Computed values

According to DFT-PBEsol, rhombohedral In2Pd [R3m] has a density of states within about 0.2 eV of the Fermi level of 0.420 states/eV per atom and a mean Fermi velocity of 7.674 10⁵ m/s.
According to DFT-PBE, BaLaTi2O6 [Fm-3m] (+3.38% shear strain between [001] and [110]) has a density of states within about 0.2 eV of the Fermi level of 0.249 states/eV per atom.